Simulation summary

trigonal TlPbTmCl6 in P-31c was studied in HSE06 (remark: 4f levels left out), where its computed band gap equals 4.97 eV. Within r2SCAN, tetragonal Sr2YCu3O6 in P4/mmm is found to have a computed band gap of 0.47 eV.